Simulation summary

| Compound | Space group | Case | Method | Hole mass (harmonic mean over directions) [m_e] | Energy relative to the unstrained cell [meV/atom] | Uniaxial stress, positive in tension [GPa] | expt. |
|---|---|---|---|---|---|---|---|
| SiC | P-6m2 | +2% uniaxial strain along [1-100] | rev-vdW-DF2 | 0.726 | 7.883 | 9.200 | unstrained SiC (α, P63mc): hole mass = 1 m_e (weighted average) |